With LAK + Landauer transport, we obtain for Sc at the Σ5 (210)[001] symmetric tilt grain boundary in fcc Ir (substituting for Ir, 6.05 solute atoms per nm²) (remark: the same calculation in r2SCAN missed its lab check on pure metals' clean boundaries; may not be converged) a specific resistance added to the clean boundary's of 0.511 fΩ m², a specific resistance of 0.996 fΩ m², a mean electron reflection probability of 66.8 % and a Landauer conductance per area of 0.6711 ×10¹⁵ S/m².
Calculations on the H-doped (21$\bar{3}$1) twin boundary in hcp Ru (solute in interstitial positions, 1.07 per nm² of boundary area) with r2SCAN + Landauer transport (remark: this method missed its lab check on pure metals' clean boundaries; may not be converged) yield a specific resistance added to the clean boundary's of 0.002 fΩ m², a specific resistance of 0.769 fΩ m², a mean electron reflection probability of 53.9 % and a Landauer conductance per area of 0.7004 ×10¹⁵ S/m².
With LAK + Landauer transport, we obtain for Sc substituting for Al at the asymmetric 35.4° grain boundary (1 -4 1)/(-11 -4 5) (Σ27) in L12 Al3Sc (lowest arrangement found, 3.76 antisite atoms per nm²) (remark: the same calculation in r2SCAN missed its lab check on pure metals' clean boundaries; includes any change in the boundary's own structure) a specific resistance added to the clean boundary's of 0.3 fΩ m².
Calculations on Co on the Al site at the Σ3 (112)[1$\bar{1}$0] symmetric tilt grain boundary of CsCl-type RuAl (solute concentration per unit boundary area: 2.29 nm⁻²) with LDA + Landauer transport (remark: the same calculation in r2SCAN missed its lab check on pure metals' clean boundaries; what a magnetic solute adds depends strongly on the functional; the functionals differ on the solute's moment; may not be converged; its magnetic state is unsure) yield a specific resistance added to the clean boundary's of 0.474 fΩ m², a specific resistance of 1.09 fΩ m², a mean electron reflection probability of 59.9 % and a Landauer conductance per area of 0.5485 ×10¹⁵ S/m².
With LAK + Landauer transport, we obtain for Ni segregated to the Σ3 (112)[1$\bar{1}$0] coherent twin STGB in body-centred cubic Mo (taking the place of molybdenum atoms, 1.37 solute atoms per square nanometre) (remark: the same calculation in r2SCAN missed its lab check on pure metals' clean boundaries; may not be converged) a specific resistance added to the clean boundary's of 0.061 fΩ m², a specific resistance of 0.738 fΩ m², a mean electron reflection probability of 46.0 % and a Landauer conductance per area of 0.6231 ×10¹⁵ S/m².
With r2SCAN + Landauer transport, we obtain for Zn substituting for Mo at the (112)[1-10] symmetric tilt grain boundary in C11b MoSi2 (2.44 solute atoms per nm²) (remark: this method missed its lab check on pure metals' clean boundaries; may not be converged; sensitive to the cell, as the crystal has few channels) a specific resistance added to the clean boundary's of -7.7 fΩ m², a specific resistance of 7.13 fΩ m², a mean electron reflection probability of 48.1 % and a Landauer conductance per area of 0.06741 ×10¹⁵ S/m².
With r2SCAN + Landauer transport, we obtain for Cl at the asymmetric 82° grain boundary (-1 3 -2)/(-1 0 1) in C54 TiSi2 (lowest arrangement found, 4.97 solute atoms per nm², with a the shortest axis and c the longest) (remark: this method missed its lab check on pure metals' clean boundaries; the solute changed the boundary's structure; a lower structure may exist) a specific resistance added to the clean boundary's of 0.93 fΩ m², a specific resistance of 2.93 fΩ m², a mean electron reflection probability (incident from the (-1 3 -2) grain) of 64.7 %, a mean electron reflection probability (incident from the (-1 0 1) grain) of 65.6 % and a Landauer conductance per area of 0.2220 ×10¹⁵ S/m².
With LAK + Landauer transport, we obtain for the asymmetric Σ75 grain boundary (3 $\bar{4}$ 0)/(2 $\bar{1}$1 10) (52.2°) of Cu (fcc) with F at the interface (lowest arrangement found, 8.34 solute atoms per nm²) (remark: the same calculation in r2SCAN missed its lab check on pure metals' clean boundaries; the solute changed the boundary's structure) a specific resistance added to the clean boundary's of 1.001 fΩ m², a specific resistance of 1.20 fΩ m², a mean electron reflection probability of 58.4 % and a Landauer conductance per area of 0.4853 ×10¹⁵ S/m².
With r2SCAN + Landauer transport, we obtain for O_i at the asymmetric 104° (2 $\bar{3}$ 5)/($\bar{1}$ 0 $\bar{1}$) GB in NiSi (MnP type) (site ranked 3 of 156 by stability with a machine-learned interatomic potential (1 = most stable), 0.79 solute atoms/nm²) (remark: this method missed its lab check on pure metals' clean boundaries; the solute changed the boundary's structure; may depend on the cell's size; may not be converged) a specific resistance added to the clean boundary's of -0.224 fΩ m², a specific resistance of 1.71 fΩ m², a mean electron reflection probability (incident from the (2 -3 5) grain) of 48.8 %, a mean electron reflection probability (incident from the (-1 0 -1) grain) of 52.6 % and a Landauer conductance per area of 0.2958 ×10¹⁵ S/m².
Calculations on Co on the Al site at the Σ3 (112)[1$\bar{1}$0] symmetric tilt grain boundary of CsCl-type NiAl (solute concentration per unit boundary area: 4.98 nm⁻²) with r2SCAN + Landauer transport (remark: this method missed its lab check on pure metals' clean boundaries; the solute changed the boundary's structure; the functionals differ widely on the added resistance; what a magnetic solute adds depends strongly on the functional; the functionals differ on the solute's moment; may not be converged) yield a specific resistance added to the clean boundary's of 0.197 fΩ m², a specific resistance of 0.487 fΩ m², a mean electron reflection probability of 33.8 % and a Landauer conductance per area of 0.6931 ×10¹⁵ S/m².
With r2SCAN + Landauer transport, we obtain for Ta at the Σ11 [1$\bar{1}$0] symmetric tilt grain boundary with (113) boundary plane in fcc Rh (taking the place of rhodium atoms, 8.35 solute atoms per square nanometre) (remark: this method missed its lab check on pure metals' clean boundaries; the solute hardly binds there; the solute's site lies off the boundary plane; may not be converged) a specific resistance added to the clean boundary's of 0.45 fΩ m², a specific resistance of 0.644 fΩ m², a mean electron reflection probability of 60.3 % and a Landauer conductance per area of 0.9362 ×10¹⁵ S/m².
With LAK + Landauer transport, we obtain for Al substituting for Cu at the (211) twin boundary in θ-CuAl2 (solute concentration per unit boundary area: 1.36 nm⁻²) (remark: the same calculation in r2SCAN missed its lab check on pure metals' clean boundaries; may include another fault beside the boundary; may not be converged) a specific resistance added to the clean boundary's of 0.022 fΩ m², a specific resistance of 0.969 fΩ m², a mean electron reflection probability of 47.5 % and a Landauer conductance per area of 0.4898 ×10¹⁵ S/m².
Calculations on Si at the Σ5 (310)[001] symmetric tilt grain boundary of Al (fcc) (taking the place of aluminum atoms, 0.99 solute atoms per square nanometre) with r2SCAN + Landauer transport (remark: this method missed its lab check on pure metals' clean boundaries; may not be converged) yield a specific resistance added to the clean boundary's of 0.006 fΩ m², a specific resistance of 0.351 fΩ m², a mean electron reflection probability of 33.5 % and a Landauer conductance per area of 0.9546 ×10¹⁵ S/m².
With LAK + Landauer transport, we obtain for Si substituting for Co at the Σ3 (112)[1-10] symmetric tilt grain boundary in fluorite CoSi2 (solute concentration per unit boundary area: 2.89 nm⁻²) (remark: the same calculation in r2SCAN missed its lab check on pure metals' clean boundaries; the solute changed the boundary's structure; may not be converged) a specific resistance added to the clean boundary's of 0.12 fΩ m², a specific resistance of 1.92 fΩ m², a mean electron reflection probability of 60.8 % and a Landauer conductance per area of 0.3164 ×10¹⁵ S/m².
With LAK + Landauer transport, we obtain for the Rh-substituted (Al site) asymmetric 52.2° Σ75 (3 $\bar{4}$ 0)/(2 $\bar{1}$1 10) boundary in RhAl (CsCl type) (areal antisite concentration of 3.01 nm⁻², lowest-energy geometry obtained) (remark: the same calculation in r2SCAN missed its lab check on pure metals' clean boundaries; includes any change in the boundary's own structure) a specific resistance added to the clean boundary's of -0.63 fΩ m².